Computed values

formula & case & theory & remark & result \\
\hline
non-crystalline HfO$_{2}$ with an areal fluorine density of 6.7 atoms nm⁻² & reaction Hf(NMe2)4 → Hf(NMe2)3* + NMe2* (Hf(NMe2)4 = tetrakis(dimethylamido)hafnium), 1.19 nm² cell & optB88-vdW//r2SCAN+rVV10 & not checked against measurements; one patch of a glass that a learned potential made; the slab has a lower form & final-state energy with products adsorbed, relative to reactants at infinite separation -2.88 eV \\
clean (100) surface of TiN & reaction Mn(EtCp)2 → Mn(EtCp)* + EtCp* (Mn(EtCp)2 = bis(ethylcyclopentadienyl)manganese), 1.16 nm² cell & optB88-vdW//r2SCAN+rVV10 & not checked against measurements; a structure isn't fully relaxed; the gas's spin state is unsure & final-state energy with products adsorbed, relative to reactants at infinite separation -3.40 eV \\
clean Co(0001) surface & reaction Ru(tmm)(CO)3 → Ru(tmm)(CO)2* + CO* (Ru(tmm)(CO)3 = tricarbonyl(trimethylenemethane)ruthenium) at a full inhibitor layer of trimethoxy(propyl)silane (bound by Si(nPr)(OMe)3 → SiC6H15O3* + ½ H2; 1.4 per nm²), 1.47 nm² cell & rev-vdW-DF2//r2SCAN+rVV10 & not checked against measurements; the inhibitors move aside, over an unknown barrier & final-state energy with products adsorbed, relative to reactants at infinite separation -2.18 eV \\
amorphous SiO$_{2}$ surface with an OH density of 4.1 nm⁻² & reaction O-[C3H9Si]* + NiCp2 → O-Ni(C5H5)* + [C3H9Si]C5H5 (NiCp2 = bis(cyclopentadienyl)nickel) at a full inhibitor layer of (dimethylamino)trimethylsilane (bound by SiMe3(NMe2) + H* → SiC3H9* + C2H7N; 2.8 per nm²), less one molecule per cell,, 1.45 nm² cell & optB88-vdW//r2SCAN+rVV10 & not checked against measurements; includes a rearrangement of the surface; one patch of a glass that a learned potential made; the slab has a lower form & net reaction energy with reactants and products at infinite separation 1.76 eV \\
clean Ru(0001) surface & reaction HfCl4 → HfCl4* (between the inhibitors) at a full inhibitor layer of (dimethylamino)dimethyl(octyl)silane (bound by SiMe2(nOct)(NMe2) → SiC12H28N* + ½ H2; 1.9 per nm²), less one molecule per cell,, 1.57 nm² cell & optB88-vdW//r2SCAN+rVV10 & not checked against measurements; the inhibitors move aside, over an unknown barrier; the reference layer relaxed to a lower form & final-state energy with products adsorbed, relative to reactants at infinite separation -2.53 eV \\
clean W(110) surface & reaction Si(OH)(OtBu)3 → Si(OtBu)3* + OH* (Si(OH)(OtBu)3 = tris(tert-butoxy)(hydroxy)silane) at a full inhibitor layer of aniline (bound by aniline → C6H6N* + ½ H2; 2.7 per nm²), less one molecule per cell,, 1.48 nm² cell & rev-vdW-DF2//r2SCAN+rVV10 & not checked against measurements & final-state energy with products adsorbed, relative to reactants at infinite separation 0.20 eV \\
clean Cu(111) surface & reaction [C2H4S2]H* + Ru(EtCp)2 → [C2H4S2]Ru(EtCp)* + EtCpH (Ru(EtCp)2 = bis(ethylcyclopentadienyl)ruthenium) at a full inhibitor layer of 1,2-ethanedithiol (bound by ethanedithiol → C2H5S2* + ½ H2; 6.1 per nm²), less one molecule per cell,, 1.48 nm² cell & optB88-vdW//r2SCAN+rVV10 & not checked against measurements; the reference layer relaxed to a lower form & final-state energy with products adsorbed, relative to reactants at infinite separation -0.76 eV; net reaction energy with reactants and products at infinite separation 1.34 eV \\
amorphous MoO$_{3}$, OH coverage 4.1 nm⁻² (native MoOx model) & reaction O-H* + Ru(tmm)(CO)3 → O-Ru(CO)3(tmm·H)* (Ru(tmm)(CO)3 = tricarbonyl(trimethylenemethane)ruthenium) at a full inhibitor layer of aniline (bound by aniline + OH* → C6H6N* + H2O; 2.7 per nm²), 1.46 nm² cell & rev-vdW-DF2//r2SCAN+rVV10 & not checked against measurements; a structure isn't fully relaxed; a surface atom is drawn up, over an unknown barrier; one patch of a glass that a learned potential made & final-state energy with products adsorbed, relative to reactants at infinite separation 0.15 eV \\
amorphous Al$_{2}$O$_{3}$ surface with an OH density of 7.2 nm⁻² & reaction SiHCl3 → SiHCl2* + Cl* (with one of the surface's OH pulled off it and onto the Si, so that the unit has no bond to the surface), 1.11 nm² cell & HSE06-D3(BJ)//r2SCAN+rVV10 & not checked against measurements; a product has no bond to the surface, and might desorb; one patch of a glass that a learned potential made; other bonds change too; the slab has a lower form & final-state energy with products adsorbed, relative to reactants at infinite separation -1.31 eV \\
Si(100)-(2×1), with one H on each dimer atom, carrying the product of Si-H* + Ru(cymene)(chd) → Si-Ru(cymene)(chd·H)* & reaction Ru(cymene)(chd·H)* + H2 → Ru(chd·H)(H2)* + cymene (with further changes of bonds), 1.18 nm² cell & HSE06-D3(BJ)//r2SCAN+rVV10 & not checked against measurements; other bonds change too; the gaseous product is hardly bound there; the precursor's own reaction is doubtful & final-state energy with products adsorbed, relative to reactants at infinite separation 0.23 eV \\
bare Mo(110) & reaction C5H9O* + H2 → C5H10O + H* at a full inhibitor layer of pivalic acid (bound by tBuCOOH → C5H9O* + O* + ½ H2; 2.6 per nm²), 1.54 nm² cell & rev-vdW-DF2//r2SCAN+rVV10 & r2SCAN+rVV10 missed its lab check on layers' densities and losses & final-state energy with products adsorbed, relative to reactants at infinite separation -0.46 eV; net reaction energy with reactants and products at infinite separation 1.70 eV; net reaction energy with reactants and products at infinite separation and the surface annealed 1.55 eV; reaction energy for desorption of the gaseous product 2.16 eV \\
non-crystalline Si$_{3}$N$_{4}$ with areal densities of 4.3 F and 4.3 NH per square nanometre & reaction Ru(EtCp)2 → Ru(EtCp)* + EtCp* (opening one of the surface's Si-N bonds; Ru(EtCp)2 = bis(ethylcyclopentadienyl)ruthenium), 1.16 nm² cell & ωB97M-V//r2SCAN+rVV10 & not checked against measurements; its edge-sharing tetrahedra may be unusually reactive; one patch of a glass that a learned potential made; the slab has a lower form & final-state energy with products adsorbed, relative to reactants at infinite separation 1.93 eV \\
θ-TaN(0001) slab with a complete layer of NH sitting where the next N atoms would be & reaction Mo(CO)6 → Mo(CO)5* + CO, 0.89 nm² cell & optB88-vdW//r2SCAN+rVV10 & not checked against measurements; a product has no bond to the surface, and might desorb; a structure isn't fully relaxed; its electronic state is in doubt & final-state energy with products adsorbed, relative to reactants at infinite separation 0.35 eV; net reaction energy with reactants and products at infinite separation 0.62 eV; reaction energy for desorption of the gaseous product 0.27 eV \\